Calculated properties

With DFT-PBEsol, we obtain for orthorhombic In2Cs2Br3Cl3 in Fmm2 an electron band mass of 0.26 mₑ.

Calculations on ScLiH2F2 in R3m with SevenNet-l3i5+D3(BJ) (machine-learned potential) yield a lowest optical-branch frequency at the BZ center (negative for an imaginary mode) of -202.5 1/cm.

With HSE06@PBE, we obtain for rhombohedral Al2AsSb in R3m (biaxially strained by +2% in the (11-20) plane, cell otherwise fixed) a calculated band-gap energy of 0.7 eV.

Calculations on tetragonal GaInCu2Se4 in I-4 (+2% (001) biaxial strain) with DFT-PBE yield an atomic volume of 24 Å^3/atom.

Calculations on Ni8GeSi7 in Pm (+4.5% uniaxial strain along [100]) with DFT-r2SCAN (remark: doubtful) yield an energy relative to the unstrained structure of 9.105 meV atom⁻¹.

With DFT-r2SCAN, we obtain for trigonal Sn2HgCdS4 in P3m1 a density of states within about 0.2 eV of the Fermi energy of 0.185 states/eV per atom.

With r²SCAN+D3(BJ), we obtain for Ga2AlSbAs2 in P3m1 (remark: doubtful: so small a gap may close between the k-points) a calculated band-gap energy of 0.1 eV.

Calculations on tetragonal GaCuBaP2 in I-4m2 with SevenNet-0 (machine-learned potential) yield a Hill shear modulus of 13.01 GPa, a VRH-averaged elastic modulus E of 35.85 GPa, a C11 of 96.22 GPa, a C12 of 36.08 GPa, a C13 of 34.68 GPa and a C33 of 54.11 GPa.

Calculations on LuPtNiSi2 in I4mm with DFT (LDA) yield a formation energy of -0.8 eV per atom.

With DFT-PBE, we obtain for Ta3FeS6 in P6322 (spins ferromagnetic) an atomic volume of 17 Å^3/atom.

Calculations on 4H-ZnS (+3% shear deformation between [11-20] and [1-100]) with DFT-PBEsol yield an energy relative to the unstrained structure of 1.821 meV atom⁻¹ and a tangential stress of 1.012 GPa.

With PBE+D3(BJ), we obtain for tetragonal Zn2CdS3 in I-4m2 (+1% (001) biaxial strain) an atomic volume of 22 Å^3/atom.